SnGe2SeTe2 in No. 156 / HSE / theoretical bandgap: 0.78 eV
rutile VO2 (100) in No. 136, 9.1 Å thin film / RPBE / work function: 5.51 eV [measured: VO2 (P21/c): work function = 4.81 eV]
TaNbC2 in No. 123, neutral niobium vacancy, 32-atom simulation cell / revTPSS / mean density of states in a window of roughly ±0.4 eV centred on E_F: 0.322 states/eV per atom
Mg5CdO6 (100) in No. 12, 9.2 Å thin film / MACE-MPA-0+D3(BJ) (machine-learned potential) / surface formation energy: 2.58 J m-2